La8As3PSe4 [R-3m] by r²SCAN+rVV10 -> DOS near EF (about ±0.4 eV) 0.421 states/eV per atom